Simulation summary

PET-OMat-S (machine-learned potential) run on C1 Ga1 Zr2 [R3m], In-for-Ga substitution, 1 in 7 finished: energy of substitution = 0.2 eV
HSE12 run on S2 Sm1 Tl1 [R-3m], (11-20) face, 4.1 Å film finished: largest local spin magnetic moment μ_spin = 5.025 Bohr magnetons
r2SCAN meta-GGA run on Hf4Se7Te [P3m1], neutral Hf vacancy (site 4 of 4), 36-atom cell, from the pure elements (remark: doubtful: it includes the strain energy of another functional's geometry) finished: defect formation energy = 8.0 eV
HSE06 hybrid DFT run on cryolite-type sodium hexafluoronickelate(III), O-for-F substitution (site 2 of 3), 1 in 24 (remark: doubtful: the cells may differ in a second way, such as a distortion that only some of them made, so their differences needn't come from the stated change) finished: lattice parameter a = 5.427 angstrom, b = 5.665 angstrom, lattice parameter c = 9.717 angstrom, mean dopant–nearest-neighbour distance = 1.735 angstrom
SOGGA run on Ge1 Pt2 Si1 Ta2 [Pm] finished: theoretical band-gap energy = 0.0 eV
DFT (PBEsol) run on Ca1 Ga1 Ir1 Sn1 [Cmc21] finished: density of electronic states g(E) within roughly 0.4 eV on either side of the Fermi level = 0.452 states/eV per atom
r²SCAN+D3(BJ) run on Mg4 N11 P1 Sc4 Sn4 [P1], far pair finished: defect pairing energy (negative when pairing is favourable) = -0.695 eV
r2SCAN meta-GGA run on Ag1 Al7 La2 [P4mm] finished: lattice parameter a = 4.359 angstrom, lattice parameter c = 11.12 angstrom